[DFT-PBEsol] A15 V3Ir, +1.2% biaxial strain in the (110) plane: elastic strain energy = 5.129 meV atom⁻¹, mean in-plane stress (negative in compression) = 5.233 GPa
[MS2] NiAs-type ScTe (space group P63/mmc), -2.4% uniaxial strain along [11-20] (remark: doubtful): elastic strain energy = 3.303 meV atom⁻¹
[EAM (force field)] Ta3Ni4 (space group I4/mmm), +1% uniaxial strain along [100]: elastic strain energy = -0.228 meV atom⁻¹, uniaxial tensile stress (negative in compression) = -0.539 GPa
[PET-MAD-S 1.6 (machine-learned potential)] SrMgAg5 (space group I-4m2), -1% biaxial strain in the (001) plane: elastic strain energy = 1.686 meV atom⁻¹, mean in-plane stress (negative in compression) = -1.310 GPa
[MACE-MPA-0+D3(BJ) (machine-learned potential)] W3MoSe4Te4 (space group Cm), +2% uniaxial strain along [100]: elastic strain energy = 1.485 meV atom⁻¹, uniaxial tensile stress (negative in compression) = 1.010 GPa
[MACE-MPA-0 (machine-learned potential)] hcp nickel (space group P63/mmc), -2% biaxial strain in the (10-10) plane: elastic strain energy = 9.767 meV atom⁻¹, mean in-plane stress (negative in compression) = -7.367 GPa
[PET-MAD-S 1.6 (machine-learned potential)] TiNbMo14 (space group Cmmm), +3% uniaxial strain along [001]: elastic strain energy = 10.06 meV atom⁻¹, uniaxial tensile stress (negative in compression) = 6.868 GPa
[PET-OMat-S (machine-learned potential)] W5Mo (space group C2/m), +3.6% biaxial strain in the (100) plane: elastic strain energy = 63.09 meV atom⁻¹, mean in-plane stress (negative in compression) = 16.45 GPa
[SevenNet-0 (machine-learned potential)] copper thiochromite (space group I41/amd), +2% biaxial strain in the (001) plane: elastic strain energy = 5.427 meV atom⁻¹, mean in-plane stress (negative in compression) = 2.542 GPa
[DFT-PBEsol] beta-tin monosulfide (space group Cmcm), +2% biaxial strain in the (001) plane: elastic strain energy = 3.859 meV atom⁻¹, mean in-plane stress (negative in compression) = 1.333 GPa
[DFT-r2SCAN] Hf2Ni2Au (space group P4/mbm), -2% biaxial strain in the (100) plane (remark: doubtful): elastic strain energy = 11.72 meV atom⁻¹
[PET-OMat-S (machine-learned potential)] anticotunnite magnesium silicide, -0.8% uniaxial strain along [001]: elastic strain energy = 0.359 meV atom⁻¹, uniaxial tensile stress (negative in compression) = -0.759 GPa
[PET-OMat-S (machine-learned potential)] triiron aluminide (space group Fm-3m), -0.75% uniaxial strain along [110]: elastic strain energy = 0.091 meV atom⁻¹, uniaxial tensile stress (negative in compression) = -0.388 GPa
[PET-OMAD-S (machine-learned potential)] In3GaTe4, free-standing 2D crystal, +1.5% uniaxial strain along a shortest lattice vector, other dimensions held: elastic strain energy = 1.168 meV atom⁻¹, 2D uniaxial stress σ (positive in tension) = 0.629 N/m
[DFT-PBEsol] Pb5Mg2Se2Te5 (space group R3m), +1% biaxial strain in the (0001) plane: elastic strain energy = 1.227 meV atom⁻¹, mean in-plane stress (negative in compression) = 0.664 GPa
[DFT-r2SCAN] GeBiSbTe4, free-standing 2D crystal, +2.4% biaxial strain in its plane: elastic strain energy = 8.255 meV atom⁻¹, average in-plane stress σ_2D (+ tensile, − compressive) = 2.412 N/m
[PET-OMat-S (machine-learned potential)] CoNiFe6 (space group Cmmm), +6.75% shear strain between [010] and [100]: elastic strain energy = 19.03 meV atom⁻¹, shearing stress (τ) = 7.986 GPa
[DFT-PBEsol] AgCuZn4 (space group C2/m), -3% biaxial strain in the (100) plane (remark: doubtful): elastic strain energy = 12.13 meV atom⁻¹
[DFT-r2SCAN] InAl3P3Sb (space group Pmm2), +2% uniaxial strain along [001], other dimensions held: elastic strain energy = 3.202 meV atom⁻¹, uniaxial tensile stress (negative in compression) = 2.168 GPa
[PET-MAD-S 1.6 (machine-learned potential)] BaAg2As2 (space group I4/mmm), +1.6% uniaxial strain along [001], other dimensions held: elastic strain energy = 1.628 meV atom⁻¹, uniaxial tensile stress (negative in compression) = 1.377 GPa
[DFT-r2SCAN] InB3P3As (space group Cm), +0.5% biaxial strain in the (001) plane: elastic strain energy = 0.456 meV atom⁻¹, mean in-plane stress (negative in compression) = 1.079 GPa
[SevenNet-l3i5 (machine-learned potential)] potassium cobalt fluoride (space group P4/mmm), +0.75% uniaxial strain along [001]: elastic strain energy = 0.232 meV atom⁻¹, uniaxial tensile stress (negative in compression) = 0.707 GPa
[PET-OMAD-S (machine-learned potential)] Ta8Ru (space group I4/mmm), +1.5% biaxial strain in the (100) plane: elastic strain energy = 5.565 meV atom⁻¹, mean in-plane stress (negative in compression) = 3.451 GPa
[PET-MAD-S 1.6+D3(BJ) (machine-learned potential)] Zr2TiSn2Se10 (space group P3m1), -1.6% uniaxial strain along [1-100]: elastic strain energy = 2.031 meV atom⁻¹, uniaxial tensile stress (negative in compression) = -1.663 GPa